Formula	Method	Remark	Association energy (neutral defects, positive means attraction) [eV]
O on S's site beside a vacancy of S across the layer in free-standing monolayer 2H-MoS2	HSE06	not checked against measurements	0.08
B on N's site beside a vacancy of N in free-standing monolayer h-BN	r²SCAN+rVV10	depends on the cell's size; not checked against measurements	2.09
Co on W's site beside a vacancy of S in free-standing monolayer 2H-WS2	rev-vdW-DF2	not checked against measurements	1.86
V_W–H_ad complex, free-standing 2H-WSe2 monolayer	rev-vdW-DF2	not checked against measurements	2.09